Computed values

Calculations on As diffusion in bulk fcc Cu with r2SCAN (remark: this method missed its lab check) yield an E(substitutional As) − E(most stable As state there) of 0.00 eV and a ΔE(As_Cu–V_Cu) vs. the lowest-energy As configuration there of 0.84 eV.